First-principles data

When Ta replacing Nb (TaNb) in 3R-niobium diselenide (25% Ta substitution) is calculated with HSE06+D3(BJ) (remark: doubtful: the cells may differ in a second way, such as a distortion that only some of them made, so their differences needn't come from the stated change), the average DOS within approximately ±0.4 eV of the Fermi level is 0.516 states/eV per atom.

We ran BEEF-vdW on BiFeLaBaO₆ (space group Cm) and found that its average DOS within approximately ±0.4 eV of the Fermi level is 0.164 states/eV per atom, its near-EF spin polarization is 22.72 % and its maximum atom-resolved spin moment is 3.615 Bohr magnetons.

We ran r²SCAN on Ru replacing vanadium (Ru_V) in C15 V₂Ta (space group Fd-3m) (1 out of 16) and found that its average DOS within approximately ±0.4 eV of the Fermi level is 1.097 states/eV per atom.

When BiY₈Te₄Se₃ (space group R-3m) is calculated with BEEF-vdW, the average DOS within approximately ±0.4 eV of the Fermi level is 0.487 states/eV per atom.

When neutral interstitial Ga (Gaᵢ) in SnGaAg₂Sr (space group Imm2) (cell size N_atoms = 25) is calculated with rev-vdW-DF2, the average DOS within approximately ±0.4 eV of the Fermi level is 0.362 states/eV per atom.

We ran GGA-PBEsol on Al substituting for Pt in PtCoO2 (space group R-3m) (1 in 7) (remark: doubtful) and found that its average DOS within approximately ±0.4 eV of the Fermi level is 0.282 states/eV per atom.

We ran GAM on InPtRh₂ (space group P4/mmm) and found that its average DOS within approximately ±0.4 eV of the Fermi level is 0.979 states/eV per atom.

When Ga₄Au₃La₂Mg (space group P-4m2) is calculated with BEEF-vdW, the average DOS within approximately ±0.4 eV of the Fermi level is 0.541 states/eV per atom.

We ran r²SCAN on a neutral N vacancy defect (VN) (site 2 of 4) in Zr₂Hf₃CN₄ (space group R3m) (cell size N_atoms = 30) and found that its average DOS within approximately ±0.4 eV of the Fermi level is 0.282 states/eV per atom.

When a neutral Al antisite on the Ni site (AlNi) in AlNiRuTi (space group F-43m) (cell size N_atoms = 32) is calculated with HSE, the average DOS within approximately ±0.4 eV of the Fermi level is 0.514 states/eV per atom.

When the neutral N interstitial (Nᵢ) in NiTi₂ (space group I4/mcm) (cell size N_atoms = 24) is calculated with GGA-PBEsol, the average DOS within approximately ±0.4 eV of the Fermi level is 1.304 states/eV per atom.

We ran MS1 on Al₂Ga₃P₂Sb₃ (space group R3m) and found that its average DOS within approximately ±0.4 eV of the Fermi level is 0.035 states/eV per atom.